DFT results

Crystal  Symmetry  System  Theory  Remark  Result  experimental value
sodium lithium antimonide Na<sub>2</sub>LiSb  F-43m  -  DFT-PBEsol  -  formation enthalpy -0.47 eV/atom  -
intermetallic ZnIn<sub>2</sub>  Cmmm  -  DFT-PBEsol  without LO-TO splitting  ω<sub>max</sub>(Γ) 132 1/cm  -
CuSbS  Pmn2<sub>1</sub>  -  DFT-PBEsol  -  softest optical mode frequency at q = 0 (negative if unstable) 61.95 1/cm  -
Nb3Pd  Pm-3n  -  DFT (LDA)  -  calculated E<sub>g</sub> 0.00 eV  -
Ga<sub>2</sub>ZnSiAs<sub>4</sub>  I-42m  +1% biaxial strain parallel to (100)  DFT-PBEsol  -  volume per atom 22.2 A^3/atom  -
intermetallic V<sub>5</sub>Pd  Cmmm  -  DFT-HSE06  -  density of states N(E) averaged over approximately E<sub>F</sub> ± 0.2 eV 0.599 states/eV per atom  -
TiPt2S3Se3  P3m1  on the lattice of HfPt2S3Se3  rVV10  -  softest optical mode frequency at q = 0 (negative if unstable) 24.06 1/cm  -
Ba2AuCu  Amm2  -  DFT-PBEsol  -  volume per atom 31.4 A^3/atom  -
rubidium fluoride RbF<sub>2</sub>  I4/mmm  -  WC  -  density of states N(E) averaged over approximately E<sub>F</sub> ± 0.2 eV 1.384 states/eV per atom; Fermi velocity averaged over the Fermi surface 1.238 10⁵ m/s  -
cesium cadmium telluride Cs<sub>2</sub>CdTe<sub>2</sub>  Ibam  -  DFT-PBEsol  -  softest optical mode frequency at q = 0 (negative if unstable) 37.66 1/cm; average high-frequency dielectric constant 4.868; long-wavelength refractive index n<sub>∞</sub> averaged over polarisation directions 2.206  -
rubidium lead zinc fluoride Rb<sub>2</sub>PbZnF<sub>6</sub>  Fm-3m  at 5 GPa  DD-PBE0  -  calculated E<sub>g</sub> 7.34 eV  -
aluminium nitride  Fm-3m  -3% biaxial strain parallel to (110)  PET-OMAD-S+D3(BJ) (machine-learned potential)  -  direction-averaged lattice contribution to the thermal conductivity at 300 K 154.9 W/m-K; average lattice thermal conductivity of the isotopically pure crystal at 300 K 155.2 W/m-K  unstrained AlN (wurtzite, P63mc): thermal conductivity 2.5 W/(cm K), or 250 W/(m K) (single crystal, 300 K)
PoCl  C2/m  +1.5% biaxial strain parallel to (001)  HSE06+D3(BJ)  without LO-TO splitting  ω<sub>max</sub>(Γ) 266 1/cm  -
intermetallic NbIrCo<sub>4</sub>  F-43m  -  PET-OMat-S (machine-learned potential)  -  softest optical mode frequency at q = 0 (negative if unstable) 95.66 1/cm  -
Al<sub>3</sub>Mo<sub>3</sub>Nb<sub>2</sub>TaTi<sub>3</sub>  Cmm2  -  DFT-PBEsol  -  incompressibility 166 GPa  -
gallium aluminum nitride GaAl<sub>2</sub>N<sub>3</sub>  P3m1  [0001] axis strained uniaxially by -3%  MACE-MPA-0 (machine-learned potential)  -  E<sub>strain</sub> 11.97 meV per atom; axial stress under uniaxial loading (tensile positive) -11.73 GPa  -
RuSrTeO<sub>6</sub>  P312  at 5 GPa  DFT-r2SCAN  -  softest optical mode frequency at q = 0 (negative if unstable) 135.5 1/cm  -
intermetallic ScCo<sub>4</sub>Zn  F-43m  -  DFT-r2SCAN  without LO-TO splitting  ω<sub>max</sub>(Γ) 354 1/cm  -
cadmium tin telluride Cd<sub>4</sub>SnTe<sub>5</sub>  R3m  -  AM05  -  formation enthalpy -0.27 eV/atom  -
intermetallic Nb<sub>2</sub>NiAl<sub>3</sub>  R-3m  -  DFT-r2SCAN  -  lattice constant a 5.113 angstrom; cell length c 11.78 angstrom; theoretical density 6.079 g/cm^3; average nearest-neighbour interatomic distance 2.590 angstrom; Nb–neighbour distance averaged over the 16 closest atoms 2.972 angstrom  -
VTa4NbC6  P3m1  -  DFT-r2SCAN  -  formation enthalpy -0.69 eV/atom  -
B19 PtTi  Pmma  +2% (001) biaxial strain, out-of-plane dimension fixed  DFT-PBEsol  without LO-TO splitting  ω<sub>max</sub>(Γ) 229 1/cm  -
BaSrPCl  P3m1  -  DFT-r2SCAN  -  volume per atom 36.5 A^3/atom  -
CsMgBiBr6  P312  -  DFT-r2SCAN  doubtful  directionally averaged hole effective mass (harmonic mean) 7.283 m₀  -